First-principles data

Ag3Cu2Al2 in R3m, Ni_Cu (next to 6 Ag and 6 Cu), 1/8 substitution / r²SCAN / lattice parameter a: 2.827 angstrom / lattice constant c: 45.83 angstrom / doped-site bond distance d_avg, averaged over the 12 nearest neighbours: 2.761 angstrom / relative change in volume per atom: -0.355 %
ThHg3 in P63/mmc, Ag_Hg, 1/18 substitution / r²SCAN / lattice parameter a: 6.800 angstrom / lattice constant c: 4.944 angstrom / doped-site bond distance d_avg, averaged over the 12 nearest neighbours: 3.235 angstrom / relative change in volume per atom: -0.643 %
Sc4Au3Sn in R-3m, Zn_Sn, 1/4 substitution / r²SCAN / lattice parameter a: 4.841 angstrom / lattice constant c: 23.59 angstrom / doped-site bond distance d_avg, averaged over the 14 nearest neighbours: 3.075 angstrom / relative change in volume per atom: -2.204 %
MnTiVS4 in Cm / GGA-PBEsol / lattice parameter a: 12.20 angstrom / lattice constant b: 3.238 angstrom / lattice constant c: 5.817 angstrom / crystallographic density Dx: 4.520 g/cc / mean nearest-neighbour distance: 2.311 angstrom / β (conventional cell): 115.6 deg
CoPdNi2Te6 in R3, Cu_Ni (next to 1 Pd and 6 Te), 1/6 substitution / GGA-PBEsol / lattice parameter a: 6.809 angstrom / lattice constant c: 15.81 angstrom / doped-site bond distance d_avg, averaged over the 7 nearest neighbours: 2.688 angstrom / relative change in volume per atom: 0.727 %
Zr3S2Se4 in C2/m / r²SCAN+D3(BJ) / lattice parameter a: 13.87 angstrom / lattice constant b: 3.748 angstrom / lattice constant c: 8.880 angstrom / crystallographic density Dx: 4.872 g/cc / mean nearest-neighbour distance: 2.609 angstrom / β (conventional cell): 105.2 deg
In2Ga6AsSe7 in P1, middle pair / r²SCAN+D3(BJ) / lattice parameter a: 7.709 angstrom / lattice constant b: 7.724 angstrom / lattice constant c: 16.25 angstrom / shortest As–As distance: 5.010 angstrom
Ir3Si in I4/mcm / r²SCAN / lattice parameter a: 5.244 angstrom / lattice constant c: 7.979 angstrom [expt.: a = 5.22, c = 7.95 Å (U3Si type)]
Sr2TiPtO6 in I4/m / HSE / lattice parameter a: 5.512 angstrom / lattice constant c: 7.871 angstrom / crystallographic density Dx: 7.142 g/cc / mean nearest-neighbour distance: 2.077 angstrom / minimum atomic pair distance r_min: 1.938 angstrom
Ti5Sn, film with its surfaces parallel to the (100) planes, with a thickness of about 8 Å / GGA-PBEsol / lattice parameter a: 3.974 angstrom / lattice constant b: 12.98 angstrom / mean nearest-neighbour distance: 2.741 angstrom / thickness t measured between outermost atomic centres: 6.457 angstrom
Cu3SbS4 in Pmn21, Pb_Sb, 1/4 substitution / r²SCAN / lattice parameter a: 7.568 angstrom / lattice constant b: 6.556 angstrom / lattice constant c: 6.283 angstrom / doped-site bond distance d_avg, averaged over the 4 nearest neighbours: 2.556 angstrom / relative change in volume per atom: 0.691 %
Ca2CoTeO6 in P21/c, In_Ca, 1/8 substitution / r²SCAN / lattice parameter a: 5.416 angstrom / lattice constant b: 5.613 angstrom / lattice constant c: 9.391 angstrom / doped-site bond distance d_avg, averaged over the 8 nearest neighbours: 2.402 angstrom / relative change in volume per atom: 0.129 %
V2AlF9 in P-3m1, Ti_V, 1/6 substitution / r²SCAN / lattice parameter a: 5.343 angstrom / lattice constant c: 6.566 angstrom / doped-site bond distance d_avg, averaged over the 6 nearest neighbours: 1.883 angstrom / relative change in volume per atom: 0.438 %
IrRh6Zn in P4/mmm, Cu_Rh (next to 4 Ir and 8 Rh), 1/24 substitution / r²SCAN / lattice parameter a: 3.797 angstrom / lattice constant c: 7.590 angstrom / doped-site bond distance d_avg, averaged over the 12 nearest neighbours: 2.663 angstrom / relative change in volume per atom: -0.517 %
Sc2HfPd9 in P4/mmm / r²SCAN / lattice parameter a: 3.974 angstrom / lattice constant c: 11.97 angstrom
Pb2Sn8Se5Te5 in P1, Sb_Te (site 2 of 5), 1/10 substitution / GGA-PBEsol / lattice parameter a: 4.377 angstrom / lattice constant b: 8.600 angstrom / lattice constant c: 15.62 angstrom / doped-site bond distance d_avg, averaged over the 6 nearest neighbours: 3.021 angstrom / relative change in volume per atom: -0.868 %
CsCeCuS3 in Cmcm, Rb_Cs, with 16.7% rubidium / HSE / lattice parameter a: 4.042 angstrom / lattice constant b: 15.29 angstrom / lattice constant c: 10.37 angstrom / doped-site bond distance d_avg, averaged over the 13 nearest neighbours: 3.785 angstrom / relative change in volume per atom: -0.749 %
Cs2NaMnH6 in P-3m1 / r²SCAN / lattice parameter a: 6.274 angstrom / lattice constant c: 5.558 angstrom
AlB2 in P6/mmm, Rh substituting for Al, 1 in 18 / r²SCAN / lattice parameter a: 2.998 angstrom / lattice constant c: 3.257 angstrom / doped-site bond distance d_avg, averaged over the 12 nearest neighbours: 2.409 angstrom / relative change in volume per atom: -0.050 %
Rb2VMnF6 in Fm-3m, Ti_V, 1/4 substitution / r²SCAN / lattice parameter a: 8.416 angstrom / doped-site bond distance d_avg, averaged over the 6 nearest neighbours: 2.104 angstrom / relative change in volume per atom: 0.546 %
Pb3ZnSTe3 in Amm2, Cl_S, 1/4 substitution / r²SCAN / lattice parameter a: 4.478 angstrom / lattice constant b: 11.91 angstrom / lattice constant c: 9.825 angstrom / doped-site bond distance d_avg, averaged over the 4 nearest neighbours: 3.000 angstrom / relative change in volume per atom: 0.563 %
Au6CuAl2 in Fmmm / r²SCAN / lattice parameter a: 4.137 angstrom / lattice constant b: 11.29 angstrom / lattice constant c: 12.46 angstrom / crystallographic density Dx: 14.84 g/cc / mean nearest-neighbour distance: 2.659 angstrom / minimum atomic pair distance r_min: 2.642 angstrom
Si8Ge5Sn3 in P1 / r²SCAN / lattice parameter a: 4.029 angstrom / lattice constant b: 9.011 angstrom / lattice constant c: 10.74 angstrom
A15 Nb3Pt in Pm-3n, Mg_Pt, 1/8 substitution / r²SCAN / lattice parameter a: 5.181 angstrom / doped-site bond distance d_avg, averaged over the 12 nearest neighbours: 2.900 angstrom / relative change in volume per atom: 0.570 %